pseudobrookite magnesium dititanate(0 0 1) surface, 5.0-Å-thick slab
functional: GGA-PBEsol
calculated energy gap: 2.77 eV
expt.: bulk MgTi2O5 (Cmcm): band gap = 3.6 eV (298 K)

rhombohedral ordered ZnS0.5Se0.5(11-20) surface in R3m, 5.9-Å-thick slab
functional: PET-MAD-S 1.6 (machine-learned potential)
surface energy per unit area: 0.51 J/m2

silicon disulfide, film with its surfaces parallel to the (110) planes, thickness ≈ 14 Å, Te substituted for the outermost S
functional: HSE
E_vac − E_CBM: 3.89 eV

orthorhombic lead bromide in Pnma
functional: LDA
effective mass of electrons: 0.37 m_0

cubic ordered AuAl1.75Ga0.25 in P-43m
functional: GGA-PBE
volume per atom: 18.6 A^3/atom

monoclinic ordered Ge0.5Si0.5O2(0 0 1) surface in P2_1, 14.3-Å-thick slab
functional: GGA-PBE
calculated direct band gap: 2.788 eV

orthorhombic ordered W0.25Mo0.75(0 1 0) surface in Cmmm, 4.4-Å-thick slab
functional: GGA-PBEsol
remark: doubtful
average DOS within approximately ±0.2 eV of the Fermi level: 1.058 states/eV per atom

rhombohedral aluminum indium gallium sulfide AlInGa2S6 in R3, Zn_{Ga} (site 1 of 2), 1/6 substitution
functional: PBE+D3(BJ)
remark: doubtful: it includes the strain energy of another functional's geometry
substitution energy: 1.15 eV

CdSnS3 in R-3, (11-20) surface, 6.6 Å film
functional: GGA-PBEsol
ionization energy: 6.27 eV

rutile ruthenium dioxide(0 0 1) surface, 4.7-Å-thick slab
functional: GGA-PBEsol
average DOS within approximately ±0.2 eV of the Fermi level: 0.746 states/eV per atom

tetragonal intermetallic ZnIn2(1 0 1) surface in I4/mcm, 4.3-Å-thick slab
functional: LDA
E_vac − E_F: 4.25 eV

Cu5NiAl2 in Pn-3m
functional: r²SCAN
volume per atom: 11.9 A^3/atom

rhombohedral scandium indium oxide ScInO3(11-20) surface in R-3, 10.7-Å-thick slab
functional: GGA-PBEsol
ionization energy: 6.41 eV

rhombohedral magnesium zinc hafnium oxide MgZnHf2O6 in R3
functional: PW91
remark: doubtful: it includes the strain energy of another functional's geometry
formation energy per atom: -2.92 eV per atom

orthorhombic intermetallic TiTaAl4(0 1 0) surface in Amm2, 5.8-Å-thick slab
functional: optB88-vdW
calculated energy gap: 0.00 eV

rhombohedral magnesium cadmium zinc oxide MgCdZn4O6 in R3
functional: PBE+D3(BJ)
harmonic average of the effective mass of holes over crystal directions: 0.493 m_0

monoclinic GeSi2N4 in Cc, neutral Va_{Ge}, 28-atom cell, chemical potentials of the pure elements
functional: LDA
remark: doubtful: it includes the strain energy of another functional's geometry
formation energy E_f: 8.72 eV

tetragonal gallium aluminum phosphide Ga2AlP3(1 0 0) surface in I-4m2, 5.8-Å-thick slab
functional: PET-OMAD-S (machine-learned potential)
surface energy per unit area: 0.97 J/m2

B2 AlSc, Au_{Al}, 1/16 substitution
functional: r²SCAN
cell length a: 3.375 Å
avg. dopant–NN distance (8 neighbors): 2.915 Å
relative change in volume per atom: 0.519 %

monoclinic ordered GeAs0.5P0.5 in Cm, freestanding sheet, 1 ML
functional: r2SCAN+D3(BJ)
E_vac − E_CBM: 3.79 eV

HfTaC2 in R-3m, neutral Ta-on-Hf antisite, 32-atom cell
functional: GGA-PBE
average nearest-neighbor outward relaxation at the defect site: -0.040 Å
maximum host-atom displacement: 0.043 Å

monoclinic sodium ferrite in C2/m, Pb_{Na}, 1/8 substitution
functional: LDA+U
remark: doubtful: the moment doesn't fit the electron count, so bands are partly filled on this k-mesh
total spin magnetic moment of the cell: 0.746 μ_B
maximum site-projected spin moment: 4.162 μ_B

orthorhombic titanium vanadium silicide TiVSi4 in F222
functional: MACE-MPA-0 (machine-learned potential)
K_0: 155 GPa

monoclinic Sb2STe2 in C2/m, Bi_{Te} (2-fold site), doped with 12.5% bismuth
functional: r2SCAN+D3(BJ)
average DOS within approximately ±0.4 eV of the Fermi level: 0.141 states/eV per atom

monoclinic SnGeSe2S2 in P2/m
functional: r2SCAN+D3(BJ)
remark: doubtful: it includes the strain energy of another functional's geometry
ΔH_mix relative to SnGeSe4 (P2/m) and SnGeS4 (P2/m): -2.192 meV per atom

rhombohedral BiInPCl in R3m, freestanding sheet, 1 ML
functional: PBE+D3(BJ)
cleavage energy E_cl: 0.56 J/m2

NbAs in I41md, (110) surface, 4.9 Å film
functional: GGA-PBE
remark: doubtful: it includes the strain energy of another functional's geometry
surface energy per unit area: 1.49 J/m2

trigonal intermetallic CoNiCu(11-20) surface in P3m1, 3.7-Å-thick slab
functional: GGA-PBE
average DOS within approximately ±0.2 eV of the Fermi level: 1.260 states/eV per atom
spin polarisation near the Fermi level: -73.68 %
maximum site-projected spin moment: 1.963 μ_B

CdCl2 in R-3m, sheet, 5 layers
functional: PBE+D3(BJ)
remark: doubtful
harmonic average of the effective mass of holes over crystal directions: 4.879 m_0

AuCuSn2 in Imm2
functional: GGA-PBEsol
volume per atom: 20.4 A^3/atom

trigonal Cd6S5Se in P-3m1, P_{S} (site 2 of 3), 1/15 substitution
functional: GGA-PBEsol
substitution energy: 2.02 eV

tetragonal TiZrPbSrO6 in I-4
functional: GGA-PBE
formation energy per atom: -2.78 eV per atom